DFT results

## LaPt4CuGa2 (R-3m), (11-20) surface, 8.5 Å film
BEEF-vdW results
remark: doubtful: it includes the strain energy of another functional's geometry
surface energy per unit area: 1.17 J/m^2

## YHfN₂ (R-3m), (11-20) slab, 4.9 Å thin film
DFT (PBEsol) results
surface energy per unit area: 2.87 J/m^2

## ScZr₂Zn₅ (I4/mmm), (100) slab, 11.1 Å thin film
PET-MAD-S 1.6 (machine-learned potential) results
surface energy per unit area: 1.56 J/m^2

## HfPd₂In (P4/mmm), (110) slab, 4.7 Å thin film
r2SCAN meta-GGA results
surface energy per unit area: 1.17 J/m^2

## BaSrCdAs₂ (Cmc2₁), (110) slab, 8.7 Å thin film
DFT-LDA results
remark: doubtful: it includes the strain energy of another functional's geometry
surface energy per unit area: 0.89 J/m^2

## Sr₂MgAu (P4/mmm), (110) slab, 16.1 Å thin film
r2SCAN+SOC results
remark: doubtful: it includes the strain energy of another functional's geometry
surface energy per unit area: 0.52 J/m^2

## MnFe₇ (I4/mmm), (100) slab, 5.9 Å thin film
MEAM (force field) results
surface energy per unit area: 2.23 J/m^2

## RbMoTeO₆ (P312), (11-20) slab, 10.7 Å thin film
r2SCAN meta-GGA results
surface energy per unit area: -0.10 J/m^2

## LaSc₂Ga₂ (I4/mmm), (100) slab, 8.8 Å thin film
DFT (PBEsol) results
surface energy per unit area: 1.30 J/m^2

## W₃Mo₂Ni (Amm2), (010) slab, 6.4 Å thin film
EAM (force field) results
surface energy per unit area: 2.63 J/m^2

## NiAgCu₂Al₆ (Cm), (010) slab, 8.2 Å thin film
DFT (PBEsol) results
surface energy per unit area: 1.25 J/m^2

## K2Li2ThS4 (C2/m), (010) surface, 4.1 Å film
DFT (PBEsol) results
surface energy per unit area: 0.50 J/m^2

## CdHgSSe (P3m1), (11-20) surface, 6.4 Å film
PET-OMat-S (machine-learned potential) results
surface energy per unit area: 0.20 J/m^2

## RhCo₈ (I4/mmm), (100) slab, 7.5 Å thin film
SevenNet-0 (machine-learned potential) results
surface energy per unit area: 2.57 J/m^2

## Ru₂PtGa₃ (Cmmm), (100) slab, 8.4 Å thin film
MACE-MPA-0 (machine-learned potential) results
surface energy per unit area: 1.47 J/m^2

## YNi₄GaAl₂ (R-3m), (11-20) slab, 10.0 Å thin film
DFT-LDA results
remark: doubtful: it includes the strain energy of another functional's geometry
surface energy per unit area: 1.91 J/m^2